Simulation summary

## MnPdGa2 [P4/mmm], (110) surface, 5.9 Å film
DFT (PBEsol) results
vacuum work function: 4.71 eV

## MoRuNi, slab model of the (010) surface, about 8 Å thick (on the ordered crystal's own axes), with Ir for the outermost Ni
hybrid DFT (HSE06) results
vacuum work function: 5.16 eV

## La6SbTe3S2(010) [C2/m, No. 12], 13.0 Å film
BEEF-vdW results
vacuum work function: 2.78 eV

## Hf2IrSi2(100) [P4/mbm, No. 127], 12.4 Å film
rev-vdW-DF2 results
vacuum work function: 4.13 eV

## Ti2GaC MAX phase(10-10) [P63/mmc, No. 194], 10.5 Å film
hybrid DFT (HSE06) results
vacuum work function: 3.69 eV

## RhPd2In6(0001) [P-3m1, No. 164], 10.8 Å film
DFT (PBEsol) results
vacuum work function: 3.96 eV

## TiTa5W6(001) [Immm, No. 71], 20.3 Å film
DFT (PBEsol) results
vacuum work function: 4.88 eV

## CaPtGa2, slab model of the (010) surface, about 10 Å thick
DFT (LDA) results
vacuum work function: 3.03 eV